[r²SCAN] Cs₂PbZn₂S₄ (C2/m, #12): average electron effective mass = 0.50 m_0
[r²SCAN] ZrP2O6F2 (P-3m1): average electron effective mass = 1.14 m_0
[r²SCAN] PbMgAsO₄F (C2/c, #15): average electron effective mass = 0.97 m_0
[PBEsol] Ba₂HfZrSn₄O₁₄ (C2, #5): average electron effective mass = 0.40 m_0
[HSE06] AgZnPS₂O₂ (C2, #5): average electron effective mass = 0.33 m_0
[vdW-DF3-opt1] Li₂NbVSe₄ (P6̄m2, #187): average electron effective mass = 1.03 m_0
[r2SCAN+rVV10] ScSbSe2Te (Cm): average electron effective mass = 0.51 m_0
[PBEsol] CdGa₄P₄S (Cm, #8): average electron effective mass = 0.14 m_0
[GLLB-SC] Ga₂TeS (C2/m, #12), isolated sheet, 2 layers (remark: doubtful: the result may have an error that comes from the set-up or the analysis): average electron effective mass = 0.23 m_0
[PBEsol+D3(BJ)] CsKRb₂Ca₄As₄ (I4mm, #107): average electron effective mass = 0.24 m_0
[TASK] Cu₃Al₂InSe₆ (C2, #5): average electron effective mass = 0.30 m_0
[PBEsol] BeZnGe2As4 (I-4): average electron effective mass = 0.20 m_0